DFT results

[HSE06] 4H-SiC, F interstitial defect next to a B-for-Si substitution, 4H polytype, silicon k site, -1 charge state, spin-1/2, approximate point group C1 (remark: this charge is never the stable one): total boron spin population = 0.01 electrons, total carbon spin population = 0.76 electrons, total fluorine spin population = 0.08 electrons, total silicon spin population = 0.15 electrons